Computed values

formula & symmetry & case & method & result \\
\hline
TaNbWP3 & Amm2 & - & r2SCAN & energy of formation -0.85 eV/atom \\
MoGeSi(110) & I4mm & 4.6-Å-thick slab & LDA & work function 4.52 eV \\